Simulation summary

layered hexagonal (held flat) AlN with Mg on 16.7% of the cation sites and Ti on 16.7% of the cation sites, clamped to the wurtzite phase's (0001) plane at 0% biaxial strain, one quasi-random Al32Mg8Ti8N48 cell by GGA-PBEsol (remark: not checked against measurements) -> lattice constant a 3.193 Å, unit-cell edge c 4.398 Å
zinc blende GaN with Li on 4.17% of the cation sites and Nb on 4.17% of the cation sites, stress-free, one quasi-random Ga44Li2Nb2N48 cell by DFT-LDA (remark: not checked against measurements) -> lattice constant a 4.474 Å
B-La codoped zincblende AlN with 4.17% and 4.17% of the cations replaced, respectively, stress-free, one quasi-random Al44B2La2N48 cell by DFT-LDA (remark: not checked against measurements) -> lattice constant a 4.359 Å
(Sr, Ti) co-doped layered hexagonal AlN with 12.5% Sr and 12.5% Ti on the cation sites, layers held flat, stress-free, one quasi-random Al36Sr6Ti6N48 cell by GGA-PBEsol (remark: not checked against measurements) -> lattice constant a 3.486 Å, unit-cell edge c 4.222 Å